Calculated properties

Within PBE, tetragonal Ti2HfBa3O9 (P4mm) (-3% uniaxial strain along [001]) is found to have a unit-cell edge length a of 4.119 Å, a unit cell dimension c of 11.96 Å, a mass density of 6.795 g/cm3, an average nearest-neighbor distance of 2.170 Å, a d_min(Hf–first shell) of 2.059 Å and a distance from hafnium to the furthest atom in its first coordination sphere of 2.103 Å.
Within PBEsol, Cr3Ge (Pm-3m) (-1.5% biaxial strain in the (111) plane) is found to have a Fermi velocity averaged over the Fermi surface of 2.305 10⁵ m/s, a total energy per atom referenced to zero strain of 5.676 meV/atom and an average in-plane stress (tensile positive) of -4.735 GPa.
tetragonal GeAs2S2Te2 (I-4m2) was studied in vdW-DF-cx, where its N(E) within ~0.2 eV of EF equals 0.378 states/eV per atom.
Within PBE, trigonal PbSiCSn (P3m1) (on the lattice of GeSiCSn) is found to have an average nearest-neighbor distance of 2.248 Å and a Pb-site bond distance averaged over the first neighbor shell of 2.707 Å.
Within PET-OMAD-S (machine-learned potential), trigonal In3NPAs (P3m1) (+3% biaxial strain in the (0001) plane) is found to have a total energy per atom referenced to zero strain of 15.44 meV/atom and an average in-plane stress (tensile positive) of 3.490 GPa.
Zn2HfSnO6 (R3) was studied in rSCAN (remark: doubtful: it includes the strain energy of another functional's geometry), where its enthalpy of formation equals -2.40 eV per atom.
orthorhombic Ni3CoHf2Si4 (C222) (-3% uniaxial strain along [100], other dimensions held) was studied in PBEsol, where its total magnetic moment per atom equals 0.05 Bohr magnetons per atom.
monoclinic W2NbGeSi5 (Cm) was studied in rev-vdW-DF2, where its enthalpy of formation equals -0.23 eV per atom.